compound  space group  functional  remark  B_0 [GPa]
Al2BiSbO8  Cmmm  MACE-MPA-0 (machine-learned potential)  -  188
Pd10CdNi  C2/m  r2SCAN  -  171
Ru4CuAl5  P4/m  SevenNet-0 (machine-learned potential)  -  162
FeIr3Rh12  P4/mmm  PBEsol  -  301
WPd12  Im-3  EAM (force field)  -  182
La3Pt2Ge4  C2/m  PET-MAD-S 1.6 (machine-learned potential)  -  78
Mg4PtPdGe2  P-6m2  PBEsol  -  90
Ru2Te3  R-3  PBEsol  -  85
Rb2Li4Ac2BiSb3  Cm  SevenNet-l3i5 (machine-learned potential)  -  15
CsTiTeSe  Cc  PBE0  -  12
IrIn6Se2S  P1  r2SCAN  -  30
Pd2In  C2/m  PBEsol  -  157
V2MoO6  P42/mnm  PET-OMat-S (machine-learned potential)  doubtful: it relaxed to a cell whose proportions differ from the given one's by over 8%  214
Pb2CdS3  Imm2  PET-MAD-S 1.6 (machine-learned potential)  -  30
SnTiS2Te2  Imm2  PET-MAD-S 1.6 (machine-learned potential)  -  32
ordered In0.75Ga0.25Se  Cm  PET-OMAD-S+D3(BJ) (machine-learned potential)  -  35
LaLu5IrTe2  Amm2  r2SCAN  -  60
Ca4PoTe3  Pm-3m  r2SCAN  -  39
Hf2Mo2C3Si  P3m1  PET-OMat-S (machine-learned potential)  -  222
Ca2Pd2Cu  Immm  PET-OMAD-S (machine-learned potential)  -  74
HgTl4S2  P-1  PBEsol  doubtful: it relaxed to a cell whose proportions differ from the given one's by over 8%  13
MnFe3Co  Imm2  MEAM (force field)  -  178
CoNiCuAl2  P3m1  EAM (force field)  -  104
Ta2Ru  Fmmm  MACE-MPA-0 (machine-learned potential)  -  274